With r2SCAN, we obtain for K2B12H12 (Fm-3) a wavenumber of the most intense infrared band of 2565 1/cm, an integrated intensity of the strongest infrared absorption band of 3652 km/mol, a sum of IR intensities of 4366 km/mol and a wavenumber of the highest-lying longitudinal polar phonon of 2581 1/cm. Calculations on monoclinic KMoO3(IO3) (P21/c, no. 14) with r2SCAN yield a wavenumber of the most intense infrared band of 633 1/cm, an integrated intensity of the strongest infrared absorption band of 2345 km/mol, a sum of IR intensities of 6851 km/mol and a wavenumber of the highest-lying longitudinal polar phonon of 970 1/cm. With r2SCAN and HSE06, we obtain for tetragonal LiMnAs (P4/nmm, no. 129) a wavenumber of the most intense infrared band of 258 1/cm, an integrated intensity of the strongest infrared absorption band of 421 km/mol, a sum of IR intensities of 817 km/mol and a wavenumber of the highest-lying longitudinal polar phonon of 409 1/cm. Calculations on trigonal CaMgNiF6 (P-31c, no. 163) with r2SCAN+U and HSE06 yield a wavenumber of the most intense infrared band of 397 1/cm, an integrated intensity of the strongest infrared absorption band of 974 km/mol, a sum of IR intensities of 2225 km/mol and a wavenumber of the highest-lying longitudinal polar phonon of 561 1/cm.